DFT results

silver thiogallate (space group No. 156) / PBEsol+D3 / calculated energy gap: 0.79 eV; vs measured: AgGaS2 (I-42d): band gap = 2.62 eV (298 K)
Al₈P₂As₄BiSb (space group No. 121) / PET-OMat-S (machine-learned potential) (remark: without LO-TO splitting) / highest optical phonon frequency at Γ: 402 cm⁻¹